Computed values

transition-state theory on optB88-vdW//r2SCAN+rVV10 run on a-SiO₂ (4.1 OH/nm²), bis(2,4-dimethylpentadienyl)ruthenium adsorbed on a full inhibitor layer of bis(dimethylamino)dimethylsilane (bound by SiMe2(NMe2)2 + H* → SiC4H12N* + C2H7N; 2.1 per nm²), 10 Pa gas pressure, 1.45 nm² cell (remark: not checked against measurements; one patch of a glass that a learned potential made; the slab has a lower form; with estimated vibrations) finished: lg θ_eq for molecular adsorption at 250 °C, with no reactions considered = -4.3
HSE06 hybrid DFT run on an O vacancy with added NH near the interface of amorphous SiO2 on amorphous InGaZnO4, 0.8 Å into the amorphous InGaZnO4 from interface 1 (remark: one site in one model) finished: total spin magnetic moment (q = 0) = 0.00 Bohr magnetons
RPBE//r2SCAN+rVV10 run on AlN(10-10), with one OH on each top Al and one H on each top N, after adsorbing 4.3 HF per nm², removal of one surface atom as NH3(g), 0.93 nm² cell (remark: not checked against measurements; a rebuilt layer, which a real surface needn't reach; an upper bound; the starting surface has a lower form) finished: removal energy at the easiest site found, with any ligands taken from the surface = 0.22 eV
DFT (PBEsol) run on C on O's site in a stack of monoclinic HfO₂(010) between Pt(111) electrodes, N = 9.4×10¹³ cm⁻², 1.3 Å from the electrode's outermost plane at interface 1, site with 2 Hf and 1 Pt bonds (remark: one site in one model; the defect moves or rebonds away from this site; not checked against measurements) finished: defect formation energy with E_F fixed at the electrode's Fermi level and graphite and O₂ molecules as reservoirs = 3.28 eV